formula, symmetry, system, theory, remark, result
Hf4PdPt, "P4/mmm, #123", (001) plane strained biaxially by -1.5%, PBEsol, -, mean atomic volume 18.6 Å^3/atom
Co2Pt, "Cm, #8", -, LDA, -, mean density of states in a window of roughly ±0.2 eV centred on EF 0.879 states/eV per atom; spin polarization ratio near the Fermi energy -57.09 %; maximum atom-resolved spin moment 1.731 Bohr magnetons
Cr2Hf4IrRh, "P4/mmm, #123", -, PBEsol+SOC, -, net magnetization 0.21 Bohr magnetons per atom
AsSbY2, "P-3m1, #164", -, SOGGA, -, mean density of states in a window of roughly ±0.4 eV centred on EF 0.212 states/eV per atom
HfN2Zr2, "Immm, #71", -, r2SCAN+SOC, -, formation energy -1.58 eV per atom
AlAsSeZn, "R3m, #160", -, r²SCAN, -, θD from the mean sound velocity 338.1 K
Li5MnPt6, "Immm, #71", spin-restricted, PBEsol, -, length of lattice vector a 3.882 Å; lattice parameter b 7.139 Å; c-axis lattice parameter 11.40 Å; mass density 13.25 g/cm^3; mean nearest-neighbour (NN) spacing 2.554 Å
Pt4Sc5Sn, "P4/mmm, #123", -, PBEsol, -, mean atomic volume 18.3 Å^3/atom
Ba2PdRhSn4, "Amm2, #38", -, PET-OMat-S (machine-learned potential), without LO-TO splitting, highest Γ-point phonon frequency 163 cm^-1
InAl2As3, Cc, -, HSE06, -, median optical transition energy 5.012 eV
Co2CrMo4V5, "C2/m, #12", -, PET-OMat-S (machine-learned potential), -, formation energy 0.00 eV per atom
Fe5Al2Si, Fmmm, -, AM05, -, calculated electronic band gap 0.00 eV